First-principles data

[DFT (PBEsol)] trigonal AlIn2NAs2 (P3m1): formation energy = -0.16 eV per atom
[AM05] orthorhombic Al3Co2Fe4Si3 (Imm2) (remark: doubtful: it includes the strain energy of another functional's geometry): formation energy = -0.66 eV per atom
[r2SCAN meta-GGA] tetragonal Sc2SbO2 (I4/mmm): formation energy = -2.82 eV per atom
[HSE06 hybrid DFT] orthorhombic SnPdAg (Amm2) (remark: doubtful: it includes the strain energy of another functional's geometry): formation energy = -0.31 eV per atom